Computed values

formula	symmetry	system	method	remark	result
monoclinic Mg2SiGe2	Cm	-	HSE06 hybrid DFT	-	density of states within about 0.2 eV of the Fermi level 0.170 states/eV per atom
Nb2GaC	R-3m	-	DFT (PBEsol)	-	density of states within about 0.2 eV of the Fermi level 0.437 states/eV per atom; mean Fermi velocity 4.879 10⁵ m/s; Drude plasma energy (mean over directions) 4.895 eV; Drude plasma energy (in the basal plane) 4.894 eV; Drude plasma energy (along c) 4.896 eV; resistivity times mean free path, ρλ (mean over directions) 11.79 10⁻¹⁶ Ω m²
Ag4CaAs2	R-3m	on the lattice of Ag4CaSb2	HSE06 hybrid DFT	-	density of states within about 0.2 eV of the Fermi level 0.028 states/eV per atom
trigonal NbHf3CN3	P3m1	using the Hf3ZrCN3 cell parameters	r2SCAN meta-GGA	-	density of states within about 0.2 eV of the Fermi level 0.227 states/eV per atom
tetragonal Rh2MnTa	P4/mmm	-	PBEsol+SOC	-	density of states within about 0.2 eV of the Fermi level 0.821 states/eV per atom; largest spin moment on one atom 2.318 μB; largest orbital moment on one atom, in size 0.025 μB
Ca2PtAu	Fm-3m	-	r2SCAN meta-GGA	-	density of states within about 0.2 eV of the Fermi level 0.461 states/eV per atom; mean Fermi velocity 7.110 10⁵ m/s; shear modulus (Hill average) 28.30 GPa; Young's modulus (Hill average) 74.28 GPa; elastic constant C11 99.18 GPa; elastic constant C12 49.49 GPa
tetragonal TiZrSi	I4/mmm	+1.2% (001) biaxial strain	DFT-LDA	-	density of states within about 0.2 eV of the Fermi level 0.898 states/eV per atom; energy relative to the unstrained cell 4.539 meV/atom; mean in-plane stress, positive in tension 3.529 GPa
orthorhombic CoW	Pmma	+1.5% (001) biaxial strain	r2SCAN meta-GGA	-	density of states within about 0.2 eV of the Fermi level 0.825 states/eV per atom; mean Fermi velocity 3.873 10⁵ m/s; energy relative to the unstrained cell 10.02 meV/atom; mean in-plane stress, positive in tension 8.189 GPa
tetragonal ZrTi4N4	I4/m	-4.5% (001) biaxial strain	DFT (PBEsol)	doubtful: the average over energy may be far from the value at the Fermi level itself, and can even change the other way	density of states within about 0.2 eV of the Fermi level 0.433 states/eV per atom
orthorhombic AlCd4	Immm	using the Mg4Al cell parameters	BEEF-vdW	-	density of states within about 0.2 eV of the Fermi level 0.357 states/eV per atom
orthorhombic AlCuCoTa	Pmm2	-	DFT (PBEsol)	-	density of states within about 0.2 eV of the Fermi level 0.677 states/eV per atom; mean Fermi velocity 3.186 10⁵ m/s; Drude plasma energy (mean over directions) 4.474 eV; resistivity times mean free path, ρλ (mean over directions) 10.40 10⁻¹⁶ Ω m²
hexagonal AlZn2Pt	P63/mmc	-	DFT (PBEsol)	-	density of states within about 0.2 eV of the Fermi level 0.220 states/eV per atom; shear modulus (Hill average) 47.97 GPa; Young's modulus (Hill average) 128.8 GPa; elastic constant C11 224.3 GPa; elastic constant C12 118.3 GPa; elastic constant C13 91.38 GPa
tetragonal Ni2PdMoGe2	P4mm	uniaxial [001] strain of -0.5%	r2SCAN meta-GGA	-	density of states within about 0.2 eV of the Fermi level 0.806 states/eV per atom; energy relative to the unstrained cell 0.172 meV/atom; uniaxial stress, positive in tension -0.850 GPa
ScPtAl	P-62m	on the lattice of ScPtGa	DFT (PBEsol)	-	density of states within about 0.2 eV of the Fermi level 0.652 states/eV per atom
trigonal ZrHfO	P3m1	[0001], [1-100] shear strain component = +2.4%	r²SCAN+D3(BJ)	-	density of states within about 0.2 eV of the Fermi level 0.246 states/eV per atom; mean Fermi velocity 6.216 10⁵ m/s; Drude plasma energy (mean over directions) 4.255 eV; resistivity times mean free path, ρλ (mean over directions) 18.53 10⁻¹⁶ Ω m²; energy relative to the unstrained cell 3.211 meV/atom; shear stress 2.735 GPa
CaMgSb	I4/mmm	-	r2SCAN meta-GGA	-	density of states within about 0.2 eV of the Fermi level 0.206 states/eV per atom; shear modulus (Hill average) 32.32 GPa; Young's modulus (Hill average) 78.70 GPa; elastic constant C11 87.56 GPa; elastic constant C12 37.67 GPa; elastic constant C13 17.15 GPa